Computed values

* Cd2SSe [Cccm]: SevenNet-0 (machine-learned potential) energy relative to the I41/amd order 1.654 meV/atom
* sodium bismuth sulfide [Cmmm]: PBEsol+D3(BJ) (remark: doubtful: it includes the strain energy of another functional's geometry) energy relative to the I41/amd order -11.96 meV/atom